First-principles data

Compound & Symmetry & Case & Theory & Ionisation energy [eV] \\
\hline
Al1 Cu1 Ge1 S4(001) & I$\bar{4}$, no. 82 & terminated by Ge over 2 S, from the bulk band edges & DFT (r2SCAN) & 5.38 \\